Computed values

Crystal; Symmetry; Theory; Result
Hg2InBr; Cmcm; r2SCAN+rVV10; "electrons per atom (filled shells, Hg 5d) 10; band centre from the Fermi level (filled shells, Hg 5d) -7.08 eV; electrons per atom (filled shells, In 5s) 1.9; band centre from the Fermi level (filled shells, In 5s) -3.85 eV; electrons per atom (filled shells, In 5p) 1.3; electrons per atom (filled shells, Br 4p) 5.3"
Ca7Sn3O2; Cmmm; r2SCAN; "electrons per atom (filled shells, Sn 5s) 1.7; band centre from the Fermi level (filled shells, Sn 5s) -7.07 eV; electrons per atom (filled shells, Sn 5p) 4.1; band centre from the Fermi level (filled shells, Sn 5p) -1.62 eV; electrons per atom (filled shells, O 2p) 5.4; band centre from the Fermi level (filled shells, O 2p) -4.75 eV"
Sc3Mg2Ru; P4/mmm; r2SCAN; "electrons per atom (filled shells, Sc 3d) 2.0; band centre from the Fermi level (filled shells, Sc 3d) -1.46 eV; electrons per atom (filled shells, Ru 4d) 7.5; band centre from the Fermi level (filled shells, Ru 4d) -2.22 eV"
LaAl3Ge2; P63/mmc; r2SCAN; "electrons per atom (filled shells, La 5d) 2.3; band centre from the Fermi level (filled shells, La 5d) -2.73 eV; electrons per atom (filled shells, La 4f) 0.2; band centre from the Fermi level (filled shells, La 4f) -1.20 eV; electrons per atom (filled shells, Al 3p) 1.9; band centre from the Fermi level (filled shells, Al 3p) -4.50 eV"
V6IrSn; Pm-3; r2SCAN; "electrons per atom (filled shells, V 3d) 4.0; band centre from the Fermi level (filled shells, V 3d) -1.72 eV; electrons per atom (filled shells, Ir 5d) 7.8; band centre from the Fermi level (filled shells, Ir 5d) -3.86 eV; electrons per atom (filled shells, Sn 5s) 1.3; band centre from the Fermi level (filled shells, Sn 5s) -8.95 eV"
CsCdMnCl5; C2/c; r2SCAN+U+rVV10; "electrons per atom (filled shells, Cl 3p) 5.7; band centre from the valence band top (filled shells, Cl 3p) -1.66 eV"
C14H10BrNS; P-1; r2SCAN+rVV10; "electrons per atom (filled shells, C 2p) 2.8; band centre from the valence band top (filled shells, C 2p) -4.59 eV; electrons per atom (filled shells, H 1s) 0.7; band centre from the valence band top (filled shells, H 1s) -5.49 eV; electrons per atom (filled shells, N 2p) 3.6; band centre from the valence band top (filled shells, N 2p) -3.48 eV"
Ti3CrPd12; P4/mmm; r2SCAN; "electrons per atom (filled shells, Ti 3d) 2.6; band centre from the Fermi level (filled shells, Ti 3d) -2.61 eV; electrons per atom (filled shells, Cr 3d) 4.8; band centre from the Fermi level (filled shells, Cr 3d) -1.55 eV; electrons per atom (filled shells, Pd 4d) 9.3; band centre from the Fermi level (filled shells, Pd 4d) -3.11 eV"
LaTiTaO6; C2; r2SCAN; "electrons per atom (filled shells, La 5d) 1.0; band centre from the valence band top (filled shells, La 5d) -2.56 eV; electrons per atom (filled shells, La 4f) 0.2; band centre from the valence band top (filled shells, La 4f) -1.56 eV; electrons per atom (filled shells, Ti 3d) 1.9; band centre from the valence band top (filled shells, Ti 3d) -2.84 eV"
RbKSnSe2S; P-1; r2SCAN+rVV10; "electrons per atom (filled shells, Rb 4p) 6.0; band centre from the valence band top (filled shells, Rb 4p) -10.13 eV; electrons per atom (filled shells, K 3p) 6.0; band centre from the valence band top (filled shells, K 3p) -12.90 eV; electrons per atom (filled shells, Sn 5s) 1.2; band centre from the valence band top (filled shells, Sn 5s) -7.64 eV"
Hg2Co2SF6; Fd-3m; r2SCAN+U; "electrons per atom (filled shells, Hg 5d) 9.9; band centre from the valence band top (filled shells, Hg 5d) -6.59 eV; electrons per atom (filled shells, Co 3d) 7.1; band centre from the valence band top (filled shells, Co 3d) -2.27 eV; electrons per atom (filled shells, S 3p) 4.8; band centre from the valence band top (filled shells, S 3p) -4.77 eV"
BaRuSi; Cmcm; r2SCAN+rVV10; "electrons per atom (filled shells, Ba 5p) 6.0; band centre from the Fermi level (filled shells, Ba 5p) -14.03 eV; electrons per atom (filled shells, Ru 4d) 7.7; band centre from the Fermi level (filled shells, Ru 4d) -2.40 eV; electrons per atom (filled shells, Si 3p) 3.0; band centre from the Fermi level (filled shells, Si 3p) -2.94 eV"
C14H9LaN2O10; P-1; r2SCAN+rVV10; "electrons per atom (filled shells, N 2p) 3.5; band centre from the valence band top (filled shells, N 2p) -3.65 eV; electrons per atom (filled shells, H 1s) 0.5; band centre from the valence band top (filled shells, H 1s) -6.13 eV; electrons per atom (filled shells, La 5d) 1.1; band centre from the valence band top (filled shells, La 5d) -3.22 eV"
SrSn2Se4; I222; r2SCAN+rVV10; "electrons per atom (filled shells, Sn 5s) 1.6; band centre from the valence band top (filled shells, Sn 5s) -6.73 eV; electrons per atom (filled shells, Sn 5p) 1.9; electrons per atom (filled shells, Se 4p) 4.7; band centre from the valence band top (filled shells, Se 4p) -2.46 eV"
CaNiCN; P4/nmm; r2SCAN; "electrons per atom (filled shells, Ni 3d) 8.8; band centre from the Fermi level (filled shells, Ni 3d) -2.59 eV; electrons per atom (filled shells, C 2p) 3.1; band centre from the Fermi level (filled shells, C 2p) -6.27 eV; electrons per atom (filled shells, N 2p) 4.2; band centre from the Fermi level (filled shells, N 2p) -5.08 eV"
La2Rh5C3; P4/mbm; r2SCAN; "electrons per atom (filled shells, C 2p) 3.1; band centre from the Fermi level (filled shells, C 2p) -5.21 eV"
Ba2MgIn2As4; C2/m; r2SCAN+rVV10; "electrons per atom (filled shells, Ba 5p) 6.0; band centre from the valence band top (filled shells, Ba 5p) -14.04 eV; electrons per atom (filled shells, In 5s) 1.1; band centre from the valence band top (filled shells, In 5s) -6.67 eV; electrons per atom (filled shells, In 5p) 1.8; electrons per atom (filled shells, As 4s) 1.7"
HfTiCu; P4/mmm; r2SCAN; "electrons per atom (filled shells, Hf 5d) 3.2; band centre from the Fermi level (filled shells, Hf 5d) -1.86 eV; electrons per atom (filled shells, Ti 3d) 2.9; band centre from the Fermi level (filled shells, Ti 3d) -1.43 eV; electrons per atom (filled shells, Cu 3d) 9.7; band centre from the Fermi level (filled shells, Cu 3d) -3.52 eV"
C20H40Ag2N2O6S8; P-1; r2SCAN+rVV10; "electrons per atom (filled shells, N 2p) 1.8; band centre from the valence band top (filled shells, N 2p) -8.37 eV; electrons per atom (filled shells, H 1s) 0.7; band centre from the valence band top (filled shells, H 1s) -5.99 eV; electrons per atom (filled shells, S 3p) 4.0; band centre from the valence band top (filled shells, S 3p) -3.28 eV"
Hf3CoAl3Si2; P-62m; r2SCAN; "electrons per atom (filled shells, Hf 5d) 3.2; band centre from the Fermi level (filled shells, Hf 5d) -2.86 eV; electrons per atom (filled shells, Co 3d) 8.0; band centre from the Fermi level (filled shells, Co 3d) -2.27 eV; electrons per atom (filled shells, Al 3p) 2.3; band centre from the Fermi level (filled shells, Al 3p) -4.25 eV"
C18H12N4O4; P-1; r2SCAN+rVV10; "electrons per atom (filled shells, N 2p) 3.5; band centre from the valence band top (filled shells, N 2p) -5.55 eV"
KSnAsS5; Pbam; r2SCAN+rVV10; "electrons per atom (filled shells, K 3p) 6.0; band centre from the valence band top (filled shells, K 3p) -12.76 eV; electrons per atom (filled shells, Sn 5s) 1.2; band centre from the valence band top (filled shells, Sn 5s) -7.53 eV; electrons per atom (filled shells, Sn 5p) 2.0; electrons per atom (filled shells, As 4s) 1.7"
Sc5Mg6Zr; Cmmm; r2SCAN; "electrons per atom (filled shells, Sc 3d) 2.1; band centre from the Fermi level (filled shells, Sc 3d) -0.94 eV; electrons per atom (filled shells, Zr 4d) 3.6; band centre from the Fermi level (filled shells, Zr 4d) -1.11 eV"
double perovskite Ba2MgTeO6; -; r2SCAN; "electrons per atom (filled shells, O 2p) 5.3; band centre from the valence band top (filled shells, O 2p) -1.92 eV"